Computed values

Task: estimate the r2SCAN result for fergusonite thulium niobate.
Answer: Tm phonon band center 134 cm⁻¹, Nb phonon band center 266 cm⁻¹ and O phonon band center 450 cm⁻¹

Task: estimate the r2SCAN+rVV10 result for CaTe4Y2 in P2/m, No. 10 (temperature: 600 K).
Answer: κph ∥ a 1.9 W m⁻¹ K⁻¹, κL,b 2.3 W m⁻¹ K⁻¹ and c-axis lattice thermal conductivity 1.4 W m⁻¹ K⁻¹